| Crystal | Symmetry | Method | Result |
|---|---|---|---|
| CsAgC2 | P42/mmc | DFT (r2SCAN) | electron density of states mass 0.46 m_e; effective density of conduction states at 300 K 7.8e+18 per cm³; distance to the next conduction band 0.20 eV; hole mass 1.4 m_e; hole density of states mass 2.7 m_e; effective density of valence states at 300 K 1.1e+20 per cm³ |
| Ca3Cr2Si4O14 | C2/c | r2SCAN+U | electron density of states mass 12 m_e; effective density of conduction states at 300 K 1e+21 per cm³; distance to the next conduction band of its spin 0.00 eV; distance to the conduction bottom of the other spin 0.03 eV; hole mass 6.0 m_e; hole density of states mass 6.4 m_e |